Calculated properties

| formula | case | functional | remark | E_act vs. separately adsorbed reactants [eV] |
|---|---|---|---|---|
| reaction MoH2(EtCp)2* + H* → MoH2(EtCp)* + EtCpH* on Mo(110) | EtCpH: 1-ethylcyclopentadiene | r2SCAN+rVV10//rev-vdW-DF2 | the same calculation in rev-vdW-DF2 missed its lab check; a much lower path may exist; only an estimate, as no saddle converged | 2.61 |
| reaction Ru(acac)* + H* → Ru* + Hacac* on Ru(0001) | Hacac: acetylacetone (enol), acac: acetylacetonate | rev-vdW-DF2 | this method missed its lab check | 1.75 |
| reaction Al(CH3CH(CH2)CH3)3Br* + TiBr3* → Al(CH3CH(CH2)CH3)2Br* + Ti(CH3CH(CH2)CH3)Br3* on Al-terminated γ-TiAl(110) | - | optB88-vdW//rev-vdW-DF2 | the same calculation in rev-vdW-DF2 missed its lab check | 0.71 |
| reaction TiI4* + Si* → TiI3* + SiI* on Si/Ti-terminated C54-TiSi2(131) (axes a < b < c) | - | optB88-vdW//rev-vdW-DF2 | the same calculation in rev-vdW-DF2 missed its lab check; close to its periodic image, so may depend on the cell's size | 1.10 |
| reaction of adsorbed CuI with adsorbed B to give adsorbed Cu and adsorbed BI on the (111) surface of copper | - | optB88-vdW//rev-vdW-DF2 | the same calculation in rev-vdW-DF2 missed its lab check; the saddle is only one stage's, and another may be higher; a lower minimum lies just before the saddle; DFT didn't follow the whole path; the top lies below the separated reactants or products | -0.15 |
| the reaction Al(C2H5)2* + Ta(CH3)3Cl2* → Al(C2H5)2Cl* + Ta(CH3)3Cl* on Al-terminated Al3Ta(110) | - | RPBE//rev-vdW-DF2 | an adsorbed state has a lower form, perhaps behind a barrier; a lower minimum lies just before the saddle | 0.16 |
| reaction of adsorbed IrF with adsorbed H to give adsorbed Ir and adsorbed HF on the (111) surface of iridium | - | optB88-vdW//rev-vdW-DF2 | the same calculation in rev-vdW-DF2 missed its lab check; the saddle is only one stage's, and another may be higher; DFT didn't follow the whole path | 1.50 |
| the reaction MoCl4* + SiCl3* → MoCl3* + SiCl4* on Si-terminated hexagonal MoSi2(10-11) | - | rev-vdW-DF2 | this method missed its lab check; the surface itself rearranges; only an estimate, as no saddle converged; further bonds break past the saddle | 0.30 |